[HSE] HfPd₂In (P4/mmm, #123): volume = 18.2 Å³/atom